| formula | space group | system | method | volume [Å³ per atom] |
|---|---|---|---|---|
| rhombohedral Ge9Si5 | R3m | biaxially strained by +0.8% in the (0001) plane | PBE | 22.9 |